1. rhombohedral Sn₂CuAgNi₄ (R3̄m, #166), Co substitutional on Ni (next to 1 Ag, 3 Cu, 6 Ni and 4 Sn), +1.6% biaxial strain in the (0001) plane (cubic {111}), 6.25% Co substitution: PW91 average DOS within approximately ±0.4 eV of the Fermi level 0.639 states/eV per atom, spin polarisation in the vicinity of the Fermi level -6.36 %, net μ_spin per cell 1.078 μ_B, largest on-site spin moment 0.917 μ_B
2. orthorhombic dicopper sulfate (Fddd, #70), isolated sheet, 1L: r2SCAN+D4 ionization potential (IP) 5.42 eV
3. cubic PtZrSi (F4̄3m, #216), (110) face, film thickness 10.7 Å: rev-vdW-DF2 ionization potential (IP) 4.08 eV
4. rhombohedral Zn₂SSe (R3m, #160), neutral antisite S on the Se sublattice, 28-atom cell, chemical potentials of the pure elements: PET-MAD-S 1.6+D3(BJ) (machine-learned potential) defect formation energy -0.43 eV
5. MnP-type palladium monogermanide, (001) face, film thickness 9.3 Å: GGA-PBEsol E_vac − E_F 4.59 eV
6. orthorhombic FeTaP (Pnma, #62), (010) face, film thickness 5.3 Å: LDA (remark: doubtful) surface formation energy 3.39 J m⁻²
7. hexagonal molybdenum diboride (P6₃/mmc, #194), neutral B vacancy defect (site 2 of 3), cell size N_atoms = 48: rev-vdW-DF2 average DOS within approximately ±0.4 eV of the Fermi level 0.298 states/eV per atom
8. trigonal niobium disilicide (P3₂12, #153), neutral Nb vacancy defect, cell size N_atoms = 27: GGA-PBEsol average displacement of first-nearest-neighbor atoms away from the defect site -0.060 Å, maximum host-atom displacement 0.152 Å
9. tetragonal MgTe₃ (P4̄2₁m, #113), (100) face, film thickness 7.8 Å: RPBE (remark: doubtful: the cells may differ in a second way, such as a distortion that only some of them made, so their differences needn't come from the stated change) electron affinity (EA) 4.35 eV
10. trigonal BeCdSeTe (P3m1, #156), Br substitutional on Te, on 1 of 9 sublattice sites: r²SCAN calculated maximum gap around the Fermi energy 1.629 eV, calculated HOMO-LUMO energy gap ΔE_HL 0.000 eV
11. fcc nickel, neutral vacancy, 27-atom cell, chemical potentials of the pure elements: GGA-PBE defect formation energy 1.54 eV [lab value: Ni (fcc, Fm-3m): vacancy formation energy 1.58 eV]
12. orthorhombic ZnBe₃O₄ (Amm2, #38): GGA-PBEsol length of lattice vector a 2.779 Å, unit cell dimension b 6.719 Å, c lattice constant 7.193 Å, calculated density 3.867 g cm⁻³, average nearest-neighbor distance 1.659 Å, mean bond length at the Zn site for 4-fold coordination 1.909 Å